{"formula": "reaction Ru(dmbd)(CO)3* → Ru(CO)3* + dmbd* on Ru(10-15) precovered with 5.9 O per nm²", "case": "1.69 nm² cell, dmbd: 2,3-dimethylbutadiene", "xc": "harmonic transition-state theory on rev-vdW-DF2", "remark": "this method missed its lab check on clean surfaces' barriers; the layer rearranges into a higher form than its reference, and a lower one may exist; the search may have missed a lower arrangement of the layer; a lower path, on which other bonds change too, may exist; DFT didn't follow the whole path; may be too fast, as any rise to the separated fragments isn't counted", "log10 of the forward rate constant in s⁻¹ (200 °C)": 2.8, "log10 of the forward rate constant in s⁻¹ (300 °C)": 4.9, "log10 of the forward rate constant in s⁻¹ (400 °C)": 6.4, "log10 of the reaction probability per collision from the gas (300 °C, if the layer doesn't block it)": 0.0}
{"formula": "the reaction H2* + F* → HF* + H* on Ir(211) precovered with 14.6 F per nm²", "case": "1.09 nm² cell", "xc": "harmonic transition-state theory on r2SCAN+rVV10//rev-vdW-DF2", "remark": "the same calculation in rev-vdW-DF2 missed its lab check on clean surfaces' barriers; the layer rearranges into a higher form than its reference, and a lower one may exist; the layer has a lower arrangement that the search missed; a lower minimum lies just before the saddle", "log10 of the forward rate constant in s⁻¹ (200 °C, per site at unit coverages)": 12.5, "log10 of the forward rate constant in s⁻¹ (300 °C, per site at unit coverages)": 11.9, "log10 of the forward rate constant in s⁻¹ (400 °C, per site at unit coverages)": 11.5}
{"formula": "elementary step Rh(hfac)(CO)2* → Rh(CF3C(O)CC(CF3)O)(CO)2* + H* on NH-precovered Rh(211) (5.6 NH/nm²)", "case": "1.78 nm² cell, hfac: hexafluoroacetylacetonate", "xc": "harmonic transition-state theory on rev-vdW-DF2", "remark": "this method missed its lab check on clean surfaces' barriers; may be too fast, as any rise to the separated fragments isn't counted", "log10 of the forward rate constant in s⁻¹ (200 °C)": 1.9, "log10 of the forward rate constant in s⁻¹ (300 °C)": 3.9, "log10 of the forward rate constant in s⁻¹ (400 °C)": 5.3, "log10 of the reaction probability per collision from the gas (300 °C, if the layer doesn't block it)": 0.0}